Computed values

r2SCAN predicts that a CuInP2S6-type monolayer of CuAlP2S6 (in a form with no polar shift, on the polar form's lattice) (remark: not checked against measurements) has an E − E_polar of 220.62 meV per 10-atom cell.
LDA predicts that monolayer CuYP2Se6 in the CuInP2S6 structure (in a form with no polar shift, on the polar form's lattice) (remark: not checked against measurements) has an E − E_polar of 40.36 meV per 10-atom cell.
PBEsol predicts that monolayer CuLaP2S6 in the CuInP2S6 structure (in a form with the mobile ion in the middle plane, moved towards the other metal, on the polar form's lattice) (remark: not checked against measurements) has an E − E_polar of 248.62 meV per 10-atom cell.
r2SCAN predicts that monolayer AgLaP2S6 in the CuInP2S6 structure (in a form with no polar shift, on its own relaxed lattice) (remark: not checked against measurements) has an E − E_polar of 88.7 meV per 10-atom cell.